Simulation summary

According to HSE06, an interstitial magnesium atom (Mg_i) in ZnInGaO4 (IGZO) (R3m) (ordered model, q = +2) has a distance between Mg and its nearest O neighbour of 2.03 Å, a bond-stretching force constant k between Mg and its nearest O neighbor of 3.5 eV/Å², a Mg–O distance (2nd to 3rd nearest O atoms) of 2.04 Å, a Mg–O stretching force constant for the 2nd to 3rd nearest O atoms of 3.2 eV/Å², a Mg–O distance (4th to 6th nearest O atoms) of 2.28 Å and a Mg–O stretching force constant for the 4th to 6th nearest O atoms of -0.9 eV/Å².

According to PBEsol, a magnesium substitutional on hafnium (Mg_Hf) in baddeleyite-type hafnium dioxide (q = -2) has a d(Mg–O) for the 4th nearest O atom of 2.18 Å, a bond-stretching force constant k between Mg and its 4th closest O atom of 0.1 eV/Å², a d(Mg–O) for the 5th nearest O atom of 2.24 Å, a bond-stretching force constant k between Mg and its 5th closest O atom of -0.8 eV/Å², a d(Mg–O) for the 6th nearest O atom of 2.26 Å and a bond-stretching force constant k between Mg and its 6th closest O atom of -0.7 eV/Å².

According to HSE06, an interstitial magnesium atom (Mg_i) in α-aluminium oxide (q = +2) has a radial distance R of the 6 nearest O atoms from Mg of 1.94 Å, a Mg–O stretching force constant for the 6 nearest O neighbors of 6.5 eV/Å², a radial distance R of the 2 nearest Al atoms from Mg of 2.28 Å and a Mg–Al stretching force constant for the 2 nearest Al neighbors of 10.8 eV/Å².